Simulation summary

Task: estimate the r2SCAN on HSE06 geometries result for interstitial Ag in alpha-quartz SiO2 (P3221) (charge +2, spin 1/2, about C2 symmetry).
Answer: integrated spin density summed over all Ag sites 0.47 electrons, integrated spin density summed over all O sites 0.54 electrons and integrated spin density summed over all Si sites -0.01 electrons

Q: What does HSE06 give for Ag on Zn's site in wurtzite ZnO (P63mc) (charge +1, spin 1, about Cs symmetry)?
A: The integrated spin density summed over all Ag sites is 0.60 electrons, the integrated spin density summed over all O sites is 1.36 electrons and the integrated spin density summed over all Zn sites is 0.04 electrons.

Q: What does PBEsol on HSE06 geometries give for a substitutional Ag atom (AgSi) in c-Si (defect charge -1, total spin 1, approximate point group C3v) (remark: the ground state is unsure)?
A: The integrated spin density summed over all Ag sites is 0.28 electrons and the integrated spin density summed over all Si sites is 1.72 electrons.